SnO$_5$Se [C2/c] / r2SCAN+rVV10, averaged at 300 K / average effective mass of holes 5.21 m_0
Sn$_2$Nb [I4/mcm], slab: large / RPBE (remark: −0.07 eV on another face) / RPBE ΔE$_{ads}$(*H) -0.66 eV